Computed values

wurtzite GaN, Ga-site Co (Co_Ga), charge +2, no free-carrier scattering, 1e20 defects/cm³ by PBEsol (partly with r²SCAN force constants) + T-matrix and Boltzmann transport (remark: the same calculation in r2SCAN missed its lab check on dopants that give free carriers; the defect's scattering is probably a little low; the change in the bonds probably reaches beyond the atoms calculated; from a small supercell, whose images affect the defect strongly) => average inverse phonon lifetime due to defects at 1 THz 0.010 ns⁻¹, average inverse phonon lifetime due to defects at 1.5 THz 0.070 ns⁻¹, average inverse phonon lifetime due to defects at 2 THz 0.29 ns⁻¹, average inverse phonon lifetime due to defects at 3 THz 2.5 ns⁻¹, average inverse phonon lifetime due to defects at 4 THz 15 ns⁻¹, average inverse phonon lifetime due to defects at 6 THz 53 ns⁻¹
TiSi (Pnma), vacancy-mediated Sn diffusion, on Si's site, paired with a vacancy of Si, axes b < c < a, rich limits set by the pure elements or spontaneous vacancies, ignoring other compounds by RPBE on r²SCAN geometries (remark: the same calculation in r2SCAN missed its lab check; diffusion in real samples may be far faster) => activation energy for diffusion including vacancy formation in the titanium-rich limit 3.83 eV, activation energy for diffusion including vacancy formation in the silicon-rich limit 5.31 eV
a-GaZnO (Ga:Zn = 5:1), O atom (bonded to 3 Ga and 1 Zn at 1.88 to 2.16 Å), defect-free, quenched sample 4 by LAK on r²SCAN geometries (remark: such values missed their lab check; a learned potential made the glass) => oxygen-17 quadrupolar coupling C_Q 2.25 MHz
the reaction BH3* → BH2* + H* on Rh(111) precovered with 11.9 F per nm², 1.01 nm² cell by harmonic transition-state theory on optB88-vdW//rev-vdW-DF2 (remark: the same calculation in rev-vdW-DF2 missed its lab check on clean surfaces' barriers; any barrier to entering the layer is left out) => base-10 logarithm of the reaction probability per incident gas molecule at 300 °C, if not blocked by the layer 0.0
gas-phase protolysis MgCp2 + CH3OH → Mg(CH3O)Cp + CpH by r²SCAN-D4//ωB97X-D3(BJ) => ΔH_rxn at 298 K 42.2 kJ/mol
the gas-phase dissociative ionization e⁻ + Co(NH2)(cod) → Co(cod) + NH2⁺ + 2 e⁻, cod: 1,5-cyclooctadiene by ωB97M-V//ωB97X-D3(BJ) (remark: not checked against measurements; spin-contaminated) => thermochemical threshold at 0 K 14.44 eV
α-Al2O3 (R-3c), Hf-Hf pair (Hf_Al–Hf_Al), charge -1, spin 1/2, about Ci symmetry, nucleus: O with 3 Al at 1.83 to 1.97 Å and 1 Hf at 2.07 Å, 2.07 Å from the atom with the most spin, mean of 2 alike by r²SCAN on HSE06 geometries => e²qQ/h for ¹⁷O 2.61 MHz, site spin magnetisation (Voronoi-cell integration) 0.041 electrons
SiHCl3(ads) → SiCl3(ads) + H(ads) on Si-terminated CoSi2(111), iPr-dad-precovered at 0.7 nm⁻², 1.49 nm² cell, iPr-dad: 1,4-diisopropyl-1,4-diazabutadiene by RPBE//rev-vdW-DF2 (remark: DFT didn't follow the whole path; the reactant is unbound in this method, so this means little) => transition-state energy relative to the adsorbed reactant 0.78 eV
NbN (P-6m2), Cl at an interstitial site (Cl_i), most stable site, Cl takes a site of N and pushes that atom out, Cl next to 6 Nb and 9 N, host N displaced off the lattice sites, Cl taken from HCl with release of H2 by r2SCAN (remark: not checked against measurements; the small cell strains the interstitial, raising its energy) => E_sol (no ZPE) 9.03 eV, heat of solution with zero-point correction 9.06 eV
bilayer of boron phosphide on WSSe (S-W-Se from the bottom) in AbA Bc stacking, sites lettered from the bottom, anions in capitals, strained to a common lattice by HSE06-D3(BJ) on r²SCAN+rVV10 geometries (remark: not checked against measurements) => change in electrostatic potential from the bottom vacuum to the top vacuum 828.6 mV
amorphous SiO2 with 4.1 OH per nm², C atom (in a molecule with no bond to the surface; bonded to H and 2 C; one of 3 alike) of intact adsorbed pyridine, coverage 0.69 per nm² by HSE06 ΔSCF on r²SCAN+rVV10 geometries (remark: not checked against measurements; one small patch, and a learned potential made the glass; the surface is metastable, as it has a lower form) => C 1s XPS binding-energy shift relative to C bonded to H and 2 C in pyridine vapour, averaged over 3 such atoms -0.25 eV
amorphous In-Ga-Zn oxide (In:Ga:Zn = 5:1:6), O atom (bonded to 2 In and 2 Zn; 2.95 Å from the defect) at interstitial H (charge -1; as H on metal; nearest metals Zn at 1.7 Å, Zn at 1.8 Å, Zn at 2.9 Å, Zn at 2.9 Å and In at 3.1 Å) by r2SCAN (remark: not checked against measurements; a learned potential made the glass; usually not the lowest form at this charge; without the cell's charged background, about 0.2 eV higher per unit of positive charge; with the core hole its sign may differ) => initial-state O 1s core-level shift (CLS) from the mean O binding energy in the defect-free film -0.27 eV, initial-state chemical shift of the O 1s XPS binding energy from the same atom's defect-free value -0.17 eV